Calculated properties

## In2N3Sc (space group Cc, #9), substitutional Pb impurity at the In site (site 2 of 2), 1/12 substitution
HSE results
calculated widest gap near the Fermi level: 1.829 eV
calculated gap between filled and empty levels: 0.000 eV

## BaSi4O9 (space group P-6c2)
r²SCAN results
calculated widest gap near the Fermi level: 5.047 eV
calculated gap between filled and empty levels: 5.047 eV

## AsCaCu (space group P31m, #157), neutral As vacancy (next to 6 Ca and 3 Cu), 27-atom host supercell
HSE results
calculated widest gap near the Fermi level: 0.735 eV
calculated gap between filled and empty levels: 0.000 eV

## Ag2SiSeTe2 (space group Cm), Sn substituting for Si, 1 in 6
r²SCAN results
calculated widest gap near the Fermi level: 0.480 eV
calculated gap between filled and empty levels: 0.480 eV